First-principles data

Q: What does DFT-PBE give for VS [I41md]?
A: The shear modulus of elasticity is 109.6 GPa and the modulus of elasticity is 270 GPa.